Simulation summary

* Mg3Cr4(PO4)6 (No. 2): HSE06 calculated minimum vertical gap between the valence and conduction bands 4.36 eV
* C15H13Cl4N3Zn (Imm2): r²SCAN+rVV10 average N Bader charge -1.33 e, average H Bader charge 0.18 e, average Zn Bader charge 1.16 e, average C Bader charge 0.22 e, average Cl Bader charge -0.70 e